Al2O3 (amorphous) contacted on both sides by TaN(001), Ta atom (bonded to 1 O at 1.90 Å and 5 N at 2.11 to 2.29 Å; in the electrode's outer plane) in a stack by PBEsol ΔSCF on r2SCAN geometries (remark: atoms' shifts narrowly missed their lab check; one small model of the interface; the stack has a lower, rebuilt form) → difference of the Ta 4f binding energy from that of gaseous TaF5 (the solid's counted from the Fermi level, and the gas's from the vacuum level) -10.69 eV, core-level Ta 4f binding-energy shift (relative to the mean line inside the electrode) 0.65 eV, initial-state part of the Ta 4f shift (relative to the mean line inside the electrode) 0.44 eV, final-state (screening) part of the Ta 4f shift (relative to the mean line inside the electrode) 0.21 eV